First-principles data

DFT-r2SCAN gives Ta substituting for Sc in Sc2RhGa8 (Cmmm) (1 in 6) a lattice constant a of 5.860 Å, a lattice constant b of 5.867 Å, a lattice constant c of 10.67 Å, a mean distance from the doped site to its 12 nearest neighbours of 2.859 Å and a change in volume per atom of -0.883 %.